Computed values

[r2SCAN] cubic FeIr7 (space group Fm-3m, cubic): mean atomic volume = 14.0 Å3/atom
[HSE06] orthorhombic LiNb3O20Ti6 (space group Cmm2, orthorhombic): calculated direct band gap = 3.59 eV
[r2SCAN] hexagonal AsCV2 (space group P6_3/mmc, hexagonal): mean atomic volume = 11.8 Å3/atom
[r2SCAN] tetragonal CaPt4Si4 (space group I4/m, tetragonal): formation energy = -0.85 eV atom⁻¹
[r²SCAN+rVV10] rhombohedral Cs4P2Zn (space group R-3m, rhombohedral): mean atomic volume = 41.8 Å3/atom
[HSE06 with spin-orbit coupling] K3Cu3P2 (space group R-3m): HSE06 band-gap energy (SOC included) = 2.08 eV, HSE06 spin splitting at the valence band maximum = 0.000 meV, Rashba parameter at the valence band maximum (HSE06) = 0.00 eV Å, CB-edge spin splitting Δc from HSE06 = 0.000 meV, Rashba parameter at the conduction band minimum (HSE06) = 0.00 eV Å, ΔE_valley (VBM, HSE06) = 0.000 meV
[r²SCAN+rVV10] hexagonal HgK6Se4 (space group P6_3mc, hexagonal): hydrostatic piezoelectric coefficient dh = 11.9 pC/N, minimum principal strain per unit electric field along the polar axis = -12.8 pC/N, maximum shear piezoelectric coefficient = 39.8 pC/N, maximum thickness-shear electromechanical coupling coefficient k² = 13.6 %
[PBEsol, Reuss's bound at 300 K] cubic Ni2Pa (space group Fd-3m, cubic): PBEsol Reuss bulk modulus KR at 300 K = 171.3 GPa